Simulation summary

| crystal | theory | Mo-C bond length in the transition state (breaking bond) [angstrom] | transition-state imaginary-mode wavenumber with immobile slab atoms, sign dropped [cm^-1] | net charge on the adsorbate at the saddle point (Bader partitioning) [e] | ZPE(TS) − ZPE(reactant state) [eV] |
|---|---|---|---|---|---|
| MoO(CH3)* dissociation into MoO* and CH3* on Mo(110) | rev-vdW-DF2 | 2.77 | 100 | -1.22 | -0.04 |